When dissociative electron attachment to gas-phase PbOF yielding O⁻ and PbF is calculated with PBE0-D3(BJ)//ωB97X-D3(BJ) (remark: not checked against measurements), the thermochemical threshold at 0 K is 1.33 eV. When H2O/Mo(321) is calculated with rev-vdW-DF2, the shortest O-Mo distance (adsorbate O, surface Mo) is 2.29 Å and the longest oxygen-hydrogen bond length in the adsorbate is 0.99 Å. When an O atom (bonded to 1 In and 2 Ga; 3.95 Å from the defect) at an O vacancy holding two H (charge 0; as two H on metals; the missing O was bonded to 1 In, 1 Ga and 1 Zn; nearest metals Ga at 1.9 Å, Zn at 2.3 Å, In at 2.5 Å, Ga at 2.8 Å and Ga at 3.1 Å) in a-InGaZnO4 is calculated with r²SCAN (remark: not checked against measurements; a learned potential made the glass; includes a lasting rearrangement of the glass; with the core hole its sign may differ), the O 1s XPS binding energy shift (initial-state approximation) referenced to the mean of all O sites in the defect-free film is 0.17 eV and the ΔEB(O 1s, initial state) with respect to the same site in the defect-free cell is 0.27 eV. When CCO/Ir(211) is calculated with rev-vdW-DF2, the shortest C-Ir distance (adsorbate C, surface Ir) is 2.03 Å, the carbon–carbon bond length in the adsorbate is 1.49 Å and the intra-adsorbate C–O bond length is 1.21 Å. When H2O adsorbed on a full inhibitor layer of (dimethylamino)trimethylsilane (bound by SiMe3(NMe2) + H* → SiC3H9* + C2H7N; 2.8 per nm²) on amorphous SiO2 with 4.1 OH per 100 Å² of surface (A = 1.45 nm² per cell) is calculated with r2SCAN+rVV10 (remark: one patch of a glass that a learned potential made; the slab has a lower form), the shortest adsorbate–surface O–H distance (O of the adsorbate, H of the surface) is 1.80 Å, the shortest adsorbate–surface H–O distance (H of the adsorbate, O of the surface) is 1.96 Å and the q_Bader of the adsorbed molecule is 0.01 e. When an F atom (in F5W; bonded to W; F-W 1.84 Å) of the adsorbed product of the step O-H* + WF6 → O-WF5* + HF on hydroxylated (-111) surface of monoclinic HfO2 with 2.3 terminal and 2.3 bridging OH groups per nm² (coverage 0.76 × 10¹⁴ cm⁻²) is calculated with PBEsol ΔSCF on r2SCAN+rVV10 geometries (remark: not checked against measurements; the product may have lower forms), the F 1s core-electron binding energy shift (ΔCEBE) relative to F bound to W in an isolated WF6 molecule is -3.11 eV. We ran ωB97M-V//ωB97X-D3(BJ) on gaseous SnMe(OH)3 (name: trihydroxo(methyl)tin) and found that its Sn(5p) character of the attached electron's orbital at the anion's equilibrium geometry is 32 %, its O(2p) character of the attached electron's orbital at the anion's equilibrium geometry is 24 %, its Sn(5s) character of the attached electron's orbital at the anion's equilibrium geometry is 24 %, its C(2p) character of the attached electron's orbital at the anion's equilibrium geometry is 5 %, its excess-electron orbital weight outside the occupied free-atom shells (relaxed anion) is 7 % and its r.m.s. radius of the attached electron's orbital in the geometry-optimised anion is 2.1 Å. When the etch step (*N)2(*NH)TiF + HF(g) + H2O(g) → (*N)2TiF2···*NH2 + H2O(g) (HF adding across the Ti-N back bond (to *NH), with H2O as the proton's relay; Ti in place of the reacting Si atom) on β-phase Si3N4 (0001) surface functionalized with NH2 at 6.0 groups/nm² and NH at 6.0 groups/nm² (simulation cell of 1.50 nm²) is calculated with r2SCAN+rVV10 (remark: not checked against measurements), the ΔE_ads of the co-adsorbed reactant pair (negative if favorable) is -1.30 eV, the energy of the separated products relative to the separated reactants is -1.05 eV, the ΔE_rxn from isolated reactants to adsorbed products (before desorption) is -1.47 eV and the desorption energy E_des of the volatile product is 0.43 eV. When a surface Ge atom (bonded to 3 Ge, and to C of the adsorbate; 0.4 Å below the adsorbate-free surface's top heavy atom) beside reacted InMe3 (split into C2H6In (on Ge) and CH3 (on Ge)) on bare Ge(100), with buckled dimers (p(2×2)) (coverage 0.78 per nm²) is calculated with r2SCAN+rVV10 (remark: other products may be lower), the length of the shortest germanium–germanium bond is 2.46 Å, the Ge-Ge bond length (max) is 2.52 Å and the bond length between surface Ge and adsorbate C is 1.97 Å. We ran r²SCAN on an O atom (bonded to 3 In and 1 Zn; 3.22 Å from the defect) at interstitial H (charge -1; as a hydroxyl; nearest metals Zn at 2.4 Å, Zn at 2.4 Å, Zn at 2.6 Å, In at 2.6 Å and In at 2.7 Å) in amorphous In-Ga-Zn oxide (In:Ga:Zn = 3:1:2) (remark: such values missed their lab check; a learned potential made the glass; it may ionize in a larger cell; metals trap two of the electrons, and in HSE06 such forms are almost never as stable as charge +1) and found that its ¹⁷O quadrupolar coupling constant C_Q is 2.15 MHz and its asymmetry parameter of the nuclear quadrupole interaction is 0.38. We ran rev-vdW-DF2 on the Rh_2 cluster on H-terminated Si0.5Ge0.5(100)-(2×1) (one H per dimer atom) (lowest energy found, reactions with the surface allowed) (remark: the same calculation in r2SCAN+rVV10 missed its lab check; an atom lies within the surface; it reacts with the surface, and a lower structure may well be missing) and found that its binding energy per atom relative to isolated adatoms (positive = bound) is 0.04 eV, its formation energy per metal atom (reference: bulk metal) is 0.99 eV and its Eb = (E_slab + n E_atom − E_cluster/slab)/n is 5.12 eV. We ran optB86b-vdW on r2SCAN geometries on Pt migration by the vacancy mechanism in Ti2N (P42/mnm) (on Ti's site, paired with a vacancy of Ti) (remark: not checked against measurements) and found that its impurity–vacancy binding energy (positive if attractive) is 0.59 eV. When Cu_i in diamond cubic silicon (charge state +1, free-carrier scattering neglected, defect concentration 1 × 10²⁰ cm⁻³, T = 300 K, RTA) is calculated with HSE06 (partly with r2SCAN force constants) + T-matrix and Boltzmann transport (remark: the same calculation in r2SCAN missed its lab check on dopants that give free carriers), the frequency below which phonons contribute 50% of κL is 2.7 THz and the phonon mean-free-path threshold below which 50% of heat conduction occurs is 340 nm. When C_Al in 2H-aluminum nitride (charge -2, spin 1/2, about Cs symmetry, nucleus: Al with 4 N at 1.86 to 1.90 Å, 2.95 Å from the atom with the most spin, mean of 2 alike) is calculated with DD-PBE0 on HSE06 geometries (remark: this charge is never the stable one; the isotropic part lacks core polarization), the ²⁷Al isotropic hyperfine coupling constant is 18.1 MHz and the axial part b of the aluminum-27 hyperfine interaction (A∥ = A_iso + 2b) is 2.07 MHz. We ran r2SCAN + Landauer transport on O at the Σ11 (113)[1-10] STGB of Cu (fcc) (interstitial occupancy, solute areal density of 4.72×10¹⁴ cm⁻²) (remark: this method missed its lab check on pure metals' clean boundaries; may not be converged) and found that its segregation-induced change in GB specific resistance is 0.621 fΩ m², its area-normalized resistance is 0.686 fΩ m², its mean electron reflection probability is 43.7 % and its G/A (Landauer) is 0.6378 ×10¹⁵ S/m². We ran LAK ΔSCF on r2SCAN geometries on an In atom (neighbours O at 2.15, 2.15, 2.17, 2.21, 2.22 and 2.44 Å; nearest metal In at 3.24 Å; 2.68 Å from the defect) at interstitial H (charge +1; as a hydroxyl; nearest metals Zn at 2.3 Å, In at 2.6 Å, In at 2.7 Å, In at 2.7 Å and Zn at 3.0 Å) in In-Ga-Zn oxide (amorphous, 5:1:3 metal atomic ratio) (remark: not checked against measurements; a learned potential made the glass; without the cell's charged background, about 0.2 eV higher per unit of positive charge) and found that its EB(In 3d) − ⟨EB(In 3d, defect-free film)⟩ is 0.30 eV. We ran LAK on r2SCAN geometries on a Ga atom (bonded to 4 O at 1.77 to 1.87 Å) in amorphous Ga2O3 (defect-free, quenched sample 4) (remark: such values missed their lab check; a learned potential made the glass) and found that its ⁷¹Ga quadrupolar coupling constant C_Q is -25.4 MHz. When the reaction cyclo[C(C(CH3)2)CHCHC(CH3)(O)CHCH]* → cyclo[C(C(CH2)(CH3))CHCHC(CH3)(O)CHCH]* + H* on Ru(10-11) is calculated with RPBE//rev-vdW-DF2, the activation energy from the adsorbed reactant is 0.49 eV. We ran transition-state theory on r2SCAN+rVV10 on tetrakis(dimethylamido)molybdenum adsorbed on a full inhibitor layer of acetylacetone (enol) (bound by Hacac → C5H7O2* + ½ H2; 2.7 per nm²) on bare tungsten(110) (lateral cell area 1.48 nm², under 10 Pa of gas) (remark: not checked against measurements; with estimated vibrations) and found that its base-10 logarithm of the equilibrium fractional coverage of the intact adsorbate at 250 °C, without reactions is -8.5. We ran LDA on r2SCAN+rVV10 geometries on a slab model of the tetragonal Hf0.5Zr0.5O2 (001) surface (P42/nmc, free-standing, 6 cation layers) (indexed using lattice parameters 3.6, 3.6 and 5.2 Å, alternating planes of hafnium and zirconium, uptake of 2 NH3 per 26 Å² cell on each face) (remark: not checked against measurements; it may have no barrier to the lower form; sensitive to the arrangement of H; only metastable) and found that its magnitude of the vacuum-level offset between the two faces is 0.00 eV. When the reaction O-H* + HfCl4 → O-HfCl3* + HCl at a full inhibitor layer of butanethiol (bound by BuSH + OH* → C4H9S* + H2O; 3.0 per nm²), less one molecule per cell, on hydroxylated monoclinic ZrO2 (-111) surface with a bridging OH density of 4.5 nm⁻² (A = 1.33 nm² per cell) is calculated with optB88-vdW//r2SCAN+rVV10 (remark: not checked against measurements; from a constrained structure, not a true saddle; the products lie above the transition state), the transition-state energy relative to the separated reactants is -1.77 eV and the shift of the transition-state energy by the inhibitor, inhibited less uninhibited surface, each at its best site is 0.34 eV. When wurtzite GaN with 4.17% Y on the cation sublattice (cell and ions relaxed to zero stress, single Ga46Y2N48 SQS cell) is calculated with r2SCAN+rVV10, the effective coordination number around Ga is 4.0, the mean bond length of gallium atoms is 1.948 Å, the effective coordination number around Y is 4.0, the mean bond length of yttrium atoms is 2.190 Å, the effective coordination number around N is 3.9 and the mean bond length of nitrogen atoms is 1.952 Å. We ran scalar-relativistic ωB97M-V on an isolated neutral Cl–Ca atom pair (lowest electronic state found, classical scattering, repulsive part of the potential, vs. center-of-mass energy) (remark: not checked against measurements) and found that its transport cross section at 100 eV is 3.53 Å², its transport cross section at 300 eV is 2.01 Å², its transport cross section at 1000 eV is 0.902 Å² and its transport cross section at 3000 eV is 0.391 Å². When the gas-phase reaction SiBr2 → SiBr + Br is calculated with a collision-limit estimate on ωB97M-V//PBE0-D3(BJ) (remark: not checked against measurements), the log10 of an upper bound on the high-pressure rate constant in s⁻¹ at 200 °C is -23.7, the log10 of an upper bound on the high-pressure rate constant in s⁻¹ at 300 °C is -16.8 and the log10 of an upper bound on the high-pressure rate constant in s⁻¹ at 400 °C is -12.0. We ran LAK on r2SCAN geometries on a Ga atom (bonded to 5 O at 1.85 to 2.08 Å) in a-In-Ga-O (cation ratio In:Ga = 1:5) (melt-quench model no. 2, without defects) (remark: such values missed their lab check; a learned potential made the glass) and found that its ⁷¹Ga quadrupolar coupling constant C_Q is -12.6 MHz. We ran r2SCAN on r2SCAN+rVV10 geometries on intact adsorbed BF3 on pristine (001) facet of C54-type TiSi2 (coverage 0.64 × 10¹⁴ cm⁻²) (remark: the thin slab distorts; the surface is metastable, as it has a lower form) and found that its electron work function (EWF) with adsorbate is 4.26 eV. We ran ωB97X-D3(BJ) on gaseous LuCl3⁻ (doublet, anion of: lutetium trichloride) and found that its zero-point vibrational energy (ZPVE) is 0.069 eV. When a single Ag-for-Mo substitution 5.0 Å under the terminating Si plane of tetragonal MoSi2(112) is calculated with BEEF-vdW on rescaled rev-vdW-DF2 geometries (remark: the same calculation in rev-vdW-DF2 missed its lab check on pure metals), the substitutional formation energy E_form (Ag supplied by solid silver, Mo removed to solid molybdenum) is 3.93 eV. We ran rev-vdW-DF2 on the reaction SiF* → F* + Si* on Ni/Si-terminated NiSi(111) (remark: not checked against measurements) and found that its energy of reaction with all species adsorbed separately is -0.40 eV. We ran ωB97M-V/SMD//B3LYP-D4 on the aqueous reaction Si(NH2)2F-NHSiH3 + HF2⁻ (Si–N scission, SiN_x cluster model) (4 additional explicit water molecules, 1 M etchant, associative mechanism) (remark: this method missed its lab check) and found that its ΔE_elec of the reactant complex vs. separated reactants is -39.5 kJ/mol, its relative electronic energy of TS1 (Si–F formation and H transfer, separated reactants set to zero) is -22.8 kJ/mol, its ΔEel (separated reactants → INT1 adduct) is -57.6 kJ/mol, its second-step (H transfer) transition-state electronic energy relative to the reactants at infinite separation is -48.4 kJ/mol, its E_elec rel. to isolated reactants (2nd intermediate, adduct) is -118.1 kJ/mol and its electronic energy of transition state 3, where the silicon–fluorine bond forms, relative to infinitely separated reactants is -61.6 kJ/mol. When an O atom (neighbours Ga at 1.80 Å (which has 4 O), Ga at 1.83 Å (4 O), Ga at 2.01 Å (5 O); 2.87 Å from the defect) at an O vacancy holding two H (charge 0; as two H on metals; the missing O was bonded to 2 Ga and 1 Zn; nearest metals Ga at 1.9 Å, Ga at 2.0 Å, Zn at 2.2 Å, Ga at 3.1 Å and Ga at 3.2 Å) in In-Ga-Zn oxide (amorphous, 1:3:2 metal atomic ratio) is calculated with LAK ΔSCF on r2SCAN geometries (remark: not checked against measurements; a learned potential made the glass), the EB(O 1s) − ⟨EB(O 1s, defect-free film)⟩ is -0.29 eV. When the gas-phase dissociative ionization e⁻ + GeMe(CF3) → GeMe⁺ + CF3 + 2 e⁻ is calculated with CCSD(T)//ωB97X-D3(BJ) (remark: not checked against measurements), the thermochemical threshold at 0 K is 9.84 eV.